Simulation summary

HSEsol predicts that NbCu2 (I4/mmm, No. 139) (remark: doubtful) has a mean Fermi velocity of 6.439 10⁵ m/s.
AM05 gives La3Ge (Pm-3m, No. 221) (remark: doubtful) a mean Fermi velocity of 3.495 10⁵ m/s.
DFT-HSE06 gives HfTiRu2 (Fm-3m, No. 225) (remark: doubtful) a mean Fermi velocity of 5.221 10⁵ m/s.
DFT (LDA) gives ScRhAu2 (P4/mmm, No. 123) (remark: doubtful) a mean Fermi velocity of 4.243 10⁵ m/s.